Computed values

[HSE06] an O vacancy with added N near the interface of amorphous HfO2 on amorphous InGa3Zn2O8, 1.4 Å into the amorphous InGa3Zn2O8 from interface 1 (remark: one site in one model; a metastable level; the glass itself may hold the carrier; this method missed its lab check): thermodynamic charge-state transition energy (0/-1) measured from the valence band top of amorphous InGa3Zn2O8 = 2.01 eV